crystal  space group  case  theory  computed bandgap [eV]
NbMoN  P4/nmm  +1% biaxial strain in the (001) plane  PBEsol  0.00